First-principles data

PBEsol gives trigonal intermetallic RuRh2Ga3(10-10) surface (P-3m1) (3.7 Å thin film) a surface energy of 2.2 J m⁻². vdW-DF gives a scandium-on-tantalum substitution in rhombohedral intermetallic Ta3W2Mo3 (R-3m) (on 1 of 12 sublattice sites) a DOS near E_F (about ±0.4 eV) of 0.645 states/eV per atom.